crystal; space group; functional; lowest optical phonon at Γ (negative if imaginary) by r2SCAN [cm⁻¹]; highest phonon at Γ without the LO shift by r2SCAN [cm⁻¹]; lowest phonon among the waves that double the cell (negative if imaginary) by r2SCAN [cm⁻¹]; most imaginary phonon (negative, or 0 if there is none) by r2SCAN [cm⁻¹]; top of the phonon spectrum by r2SCAN [cm⁻¹]; mean phonon frequency by r2SCAN [cm⁻¹]
Lu3Os4Si13; #223; r2SCAN, harmonic; 31; 476; 45; 0; 476; 225
YScO3; #62; r2SCAN, harmonic; 96; 667; 43; 0; 705; 340